Compound, Symmetry, Theory, Remark, ω_max(Γ) [cm⁻¹]
orthorhombic TiCrH, Amm2, PET-OMat-S (machine-learned potential), without LO-TO splitting, 1711
CaSc2CO2, I4/mmm, DFT-PBE, without LO-TO splitting, 668
rhombohedral Fe2Ni3, R-3m, MACE-MPA-0 (machine-learned potential), without LO-TO splitting, 269
orthorhombic LaSeBr, Pnma, DFT-PBE, without LO-TO splitting, 165
rhombohedral FeNiSi4, R-3m, DFT (LDA), without LO-TO splitting, 384
tetragonal YScInN3, I4mm, DFT-PBE, without LO-TO splitting, 564
monoclinic TaNb, P21/m, PET-OMAD-S (machine-learned potential), without LO-TO splitting, 184
FeCoNi2, Pmmm, EAM (force field), without LO-TO splitting, 311